At the r²SCAN level, Sc4CON2 (R-3m) shows a density of 4.18 g/cm³, an energy above competing phases of 52 meV/atom, a cohesive energy of 6.62 eV/atom and a states at Fermi level of 0.16 per eV per atom.

At the r²SCAN level, HfBa4As4 (P-43n) shows a density of 5.34 g/cm³, an energy above competing phases of -63 meV/atom and a cohesive energy of 4.26 eV/atom.

At the r²SCAN level, FeVSi4 (P6_222) shows a density of 5.07 g/cm³, an energy above competing phases of 168 meV/atom, a cohesive energy of 4.87 eV/atom and a states at Fermi level of 0.33 per eV per atom.

At the r²SCAN level, Fe2Rh3Sn (Cmmm) shows a density of 10.35 g/cm³, an energy above competing phases of 65 meV/atom, a cohesive energy of 5.09 eV/atom and a states at Fermi level of 0.48 per eV per atom.

According to r2SCAN+rVV10, GaInSeS2 (Cmc2_1) has a density of 4.66 g/cm³, an energy above competing phases of -7 meV/atom and a cohesive energy of 3.66 eV/atom.

According to r²SCAN, NaLaPt2O6 (P21/m) has a density of 8.93 g/cm³ and an energy above competing phases of 26 meV/atom.

At the r2SCAN+U level, TiTaO4 (Pc) shows a density of 7.72 g/cm³.

At the r2SCAN+U level, MoZrLi2O6 (R3) shows a density of 4.60 g/cm³ and an energy above competing phases of 93 meV/atom.